DFT results

r²SCAN gives Cu1 O2 Pt1 (#98) a heat of formation of -0.7 eV/atom.

GGA-PBE gives Lu1 Pt4 Si2 (#136) a volume per atom of 17 Å^3/atom.

HSEsol gives Cs1 Sc1 Sn2 Te6 (#1) a volume per atom of 39 Å^3/atom.

r²SCAN gives Au1 Sn1 Y1 (#186) a crystallographic density Dx of 9.51 g cm⁻³, a cohesive energy per atom of 4.51 eV/atom and a density of states at the Fermi energy of 0.12 per eV per atom.

r²SCAN gives Ba2 Ni1 Rb7 (#12) a heat of formation of 0.0 eV/atom.

r²SCAN+rVV10 predicts that spinel cadmium ferrite (#227) has a heat of formation of -1.6 eV/atom. As measured, it has a formation enthalpy of -1069.8 kJ/mol.

r²SCAN predicts that Au3 Pd1 Sb2 (#166) has a heat of formation of 0.1 eV/atom.

r²SCAN+rVV10 predicts that I2 La1 S2 Y1 (#13) has a net spin moment of 0.0 μB per atom.